Calculated properties

Sr2CuSbP [Cmc21] by r²SCAN+rVV10 → Sr-4d N(E$_{F}$) per eV per Sr atom 0.19, Cu-3d N(E$_{F}$) per eV per Cu atom 0.25, Sb-5s N(E$_{F}$) per eV per Sb atom 0.015, Sb-5p N(E$_{F}$) per eV per Sb atom 0.61, P-3p N(E$_{F}$) per eV per P atom 0.45
orthorhombic TiIr$_{6}$Al$_{5}$ [Immm] by r2SCAN meta-GGA → Ti-3d N(E$_{F}$) per eV per Ti atom 0.26, Ir-5d N(E$_{F}$) per eV per Ir atom 0.32, Al-3p N(E$_{F}$) per eV per Al atom 0.076
orthorhombic YRhB$_{4}$ [Pbam] by r2SCAN meta-GGA → Y-4d N(E$_{F}$) per eV per Y atom 0.25, Rh-4d N(E$_{F}$) per eV per Rh atom 0.46, B-2p N(E$_{F}$) per eV per B atom 0.13
orthorhombic La$_{5}$Au$_{2}$Ge$_{2}$ [Cmce] by r2SCAN meta-GGA → La-5d N(E$_{F}$) per eV per La atom 0.93, La-4f N(E$_{F}$) per eV per La atom 0.099, Au-5d N(E$_{F}$) per eV per Au atom 0.058, Ge-4s N(E$_{F}$) per eV per Ge atom 0.017, Ge-4p N(E$_{F}$) per eV per Ge atom 0.32
Y2Pt5Ga4 [Fmmm] by r2SCAN meta-GGA → Y-4d N(E$_{F}$) per eV per Y atom 0.64, Pt-5d N(E$_{F}$) per eV per Pt atom 0.21, Ga-4s N(E$_{F}$) per eV per Ga atom 0.037, Ga-4p N(E$_{F}$) per eV per Ga atom 0.33
cubic Y$_{6}$Mg$_{23}$Si [Fm$\bar{3}$m] by r2SCAN meta-GGA → Y-4d N(E$_{F}$) per eV per Y atom 1.18, Si-3p N(E$_{F}$) per eV per Si atom 0.11
hexagonal Sc$_{4}$GeC$_{2}$As [P$\bar{6}$m2] by r2SCAN meta-GGA → Sc-3d N(E$_{F}$) per eV per Sc atom 0.16, Ge-4s N(E$_{F}$) per eV per Ge atom 0.022, Ge-4p N(E$_{F}$) per eV per Ge atom 0.32, C-2p N(E$_{F}$) per eV per C atom 0.025, As-4s N(E$_{F}$) per eV per As atom 0.007, As-4p N(E$_{F}$) per eV per As atom 0.43
Ti2MnRh9 [P4/mmm] by r2SCAN meta-GGA → Ti-3d N(E$_{F}$) per eV per Ti atom 0.69, Mn-3d N(E$_{F}$) per eV per Mn atom 0.60, Rh-4d N(E$_{F}$) per eV per Rh atom 0.78
rhombohedral Sc$_{8}$Ge$_{3}$BiTe$_{4}$ [R$\bar{3}$m] by r2SCAN meta-GGA → Sc-3d N(E$_{F}$) per eV per Sc atom 0.34, Ge-4s N(E$_{F}$) per eV per Ge atom 0.001, Ge-4p N(E$_{F}$) per eV per Ge atom 0.058, Bi-6s N(E$_{F}$) per eV per Bi atom 0.001, Bi-6p N(E$_{F}$) per eV per Bi atom 0.054, Te-5s N(E$_{F}$) per eV per Te atom 0.001
hexagonal V$_{4}$SnSiC$_{2}$ [P$\bar{6}$m2] by r2SCAN meta-GGA → V-3d N(E$_{F}$) per eV per V atom 1.05, Sn-5s N(E$_{F}$) per eV per Sn atom 0.081, Sn-5p N(E$_{F}$) per eV per Sn atom 0.16, Si-3p N(E$_{F}$) per eV per Si atom 0.23, C-2p N(E$_{F}$) per eV per C atom 0.076
monoclinic Mg$_{3}$In$_{2}$Sn$_{3}$ [C2] by r2SCAN meta-GGA → In-5s N(E$_{F}$) per eV per In atom 0.13, In-5p N(E$_{F}$) per eV per In atom 0.37, Sn-5s N(E$_{F}$) per eV per Sn atom 0.069, Sn-5p N(E$_{F}$) per eV per Sn atom 0.46
hexagonal BaRh$_{2}$Al$_{9}$ [P6/mmm] by r2SCAN meta-GGA → Ba-5d N(E$_{F}$) per eV per Ba atom 0.18, Rh-4d N(E$_{F}$) per eV per Rh atom 0.088, Al-3p N(E$_{F}$) per eV per Al atom 0.10
monoclinic BaPd$_{3}$Sb$_{2}$ [C2/m] by r2SCAN meta-GGA → Ba-5d N(E$_{F}$) per eV per Ba atom 0.39, Pd-4d N(E$_{F}$) per eV per Pd atom 0.31, Sb-5s N(E$_{F}$) per eV per Sb atom 0.031, Sb-5p N(E$_{F}$) per eV per Sb atom 0.52
Pt1 Se5 V1 [Cmcm] by r²SCAN+rVV10 → Pt-5d N(E$_{F}$) per eV per Pt atom 0.13, V-3d N(E$_{F}$) per eV per V atom 0.20, Se-4p N(E$_{F}$) per eV per Se atom 0.21
orthorhombic SrAuGe [Pmmm] by r2SCAN meta-GGA → Sr-4d N(E$_{F}$) per eV per Sr atom 0.40, Au-5d N(E$_{F}$) per eV per Au atom 0.083, Ge-4s N(E$_{F}$) per eV per Ge atom 0.036, Ge-4p N(E$_{F}$) per eV per Ge atom 0.58
Sc6PTe3Se2 [C2/m] by r2SCAN meta-GGA → Sc-3d N(E$_{F}$) per eV per Sc atom 0.94, P-3p N(E$_{F}$) per eV per P atom 0.016, Te-5s N(E$_{F}$) per eV per Te atom 0.002, Te-5p N(E$_{F}$) per eV per Te atom 0.058, Se-4p N(E$_{F}$) per eV per Se atom 0.035
tetragonal CoNi$_{3}$Al$_{4}$ [P4/mmm] by r2SCAN meta-GGA → Co-3d N(E$_{F}$) per eV per Co atom 0.49, Ni-3d N(E$_{F}$) per eV per Ni atom 0.46, Al-3p N(E$_{F}$) per eV per Al atom 0.21
orthorhombic ZrNbB$_{3}$ [Cmcm] by r2SCAN meta-GGA → Zr-4d N(E$_{F}$) per eV per Zr atom 0.21, Nb-4d N(E$_{F}$) per eV per Nb atom 0.39, B-2p N(E$_{F}$) per eV per B atom 0.047
rhombohedral BaPd$_{2}$Pt [R$\bar{3}$m] by r2SCAN meta-GGA → Ba-5d N(E$_{F}$) per eV per Ba atom 0.14, Pd-4d N(E$_{F}$) per eV per Pd atom 0.69, Pt-5d N(E$_{F}$) per eV per Pt atom 0.97
monoclinic Y$_{5}$SnS$_{5}$ [C2/m] by r²SCAN+rVV10 → Y-4d N(E$_{F}$) per eV per Y atom 0.34, Sn-5s N(E$_{F}$) per eV per Sn atom 0.001, Sn-5p N(E$_{F}$) per eV per Sn atom 0.10, S-3p N(E$_{F}$) per eV per S atom 0.034
tetragonal La$_{2}$Pd$_{3}$Zn$_{4}$Al [P$\bar{4}$m2] by r2SCAN meta-GGA → La-5d N(E$_{F}$) per eV per La atom 0.92, La-4f N(E$_{F}$) per eV per La atom 0.11, Pd-4d N(E$_{F}$) per eV per Pd atom 0.16, Zn-3d N(E$_{F}$) per eV per Zn atom 0.009, Al-3p N(E$_{F}$) per eV per Al atom 0.66
La8InGa2 [Immm] by r2SCAN meta-GGA → La-5d N(E$_{F}$) per eV per La atom 0.96, La-4f N(E$_{F}$) per eV per La atom 0.12, In-5s N(E$_{F}$) per eV per In atom 0.023, In-5p N(E$_{F}$) per eV per In atom 0.42, Ga-4s N(E$_{F}$) per eV per Ga atom 0.030, Ga-4p N(E$_{F}$) per eV per Ga atom 0.36
tetragonal LaZnGeO [P4/nmm] by r2SCAN meta-GGA → La-5d N(E$_{F}$) per eV per La atom 0.12, La-4f N(E$_{F}$) per eV per La atom 0.044, Zn-3d N(E$_{F}$) per eV per Zn atom 0.027, Ge-4s N(E$_{F}$) per eV per Ge atom 0.010, Ge-4p N(E$_{F}$) per eV per Ge atom 0.89, O-2p N(E$_{F}$) per eV per O atom 0.038
trigonal BaYNi$_{2}$P$_{2}$ [P$\bar{3}$m1] by r2SCAN meta-GGA → Ba-5d N(E$_{F}$) per eV per Ba atom 0.21, Y-4d N(E$_{F}$) per eV per Y atom 0.27, Ni-3d N(E$_{F}$) per eV per Ni atom 0.40, P-3p N(E$_{F}$) per eV per P atom 0.23
orthorhombic La$_{4}$Pd$_{3}$Cu [Pmm2] by r2SCAN meta-GGA → La-5d N(E$_{F}$) per eV per La atom 1.14, La-4f N(E$_{F}$) per eV per La atom 0.11, Pd-4d N(E$_{F}$) per eV per Pd atom 0.12, Cu-3d N(E$_{F}$) per eV per Cu atom 0.088
trigonal Nb$_{3}$Te$_{2}$Se$_{4}$ [P3m1] by r²SCAN+rVV10 → Nb-4d N(E$_{F}$) per eV per Nb atom 0.92, Te-5s N(E$_{F}$) per eV per Te atom 0.005, Te-5p N(E$_{F}$) per eV per Te atom 0.30, Se-4p N(E$_{F}$) per eV per Se atom 0.11
rhombohedral LaMg$_{2}$Au$_{2}$Sn$_{2}$ [R$\bar{3}$m] by r2SCAN meta-GGA → La-5d N(E$_{F}$) per eV per La atom 0.68, La-4f N(E$_{F}$) per eV per La atom 0.11, Au-5d N(E$_{F}$) per eV per Au atom 0.046, Sn-5s N(E$_{F}$) per eV per Sn atom 0.020, Sn-5p N(E$_{F}$) per eV per Sn atom 0.30
LaNi4Ga6 [P-6m2] by r2SCAN meta-GGA → La-5d N(E$_{F}$) per eV per La atom 0.66, La-4f N(E$_{F}$) per eV per La atom 0.084, Ni-3d N(E$_{F}$) per eV per Ni atom 0.61, Ga-4s N(E$_{F}$) per eV per Ga atom 0.060, Ga-4p N(E$_{F}$) per eV per Ga atom 0.25
Mg2InGa6 [Immm] by r2SCAN meta-GGA → In-5s N(E$_{F}$) per eV per In atom 0.17, In-5p N(E$_{F}$) per eV per In atom 0.25, Ga-4s N(E$_{F}$) per eV per Ga atom 0.056, Ga-4p N(E$_{F}$) per eV per Ga atom 0.30
tetragonal Ni$_{12}$Al$_{3}$Ge [P4/mmm] by r2SCAN meta-GGA → Ni-3d N(E$_{F}$) per eV per Ni atom 0.66, Al-3p N(E$_{F}$) per eV per Al atom 0.15, Ge-4s N(E$_{F}$) per eV per Ge atom 0.037, Ge-4p N(E$_{F}$) per eV per Ge atom 0.19
rhombohedral VGa$_{12}$Al$_{6}$ [R$\bar{3}$] by r2SCAN meta-GGA → V-3d N(E$_{F}$) per eV per V atom 0.78, Ga-4s N(E$_{F}$) per eV per Ga atom 0.062, Ga-4p N(E$_{F}$) per eV per Ga atom 0.18, Al-3p N(E$_{F}$) per eV per Al atom 0.16
trigonal YScAg$_{2}$Ge$_{2}$ [P3m1] by r2SCAN meta-GGA → Y-4d N(E$_{F}$) per eV per Y atom 0.20, Sc-3d N(E$_{F}$) per eV per Sc atom 0.29, Ag-4d N(E$_{F}$) per eV per Ag atom 0.026, Ge-4s N(E$_{F}$) per eV per Ge atom 0.002, Ge-4p N(E$_{F}$) per eV per Ge atom 0.052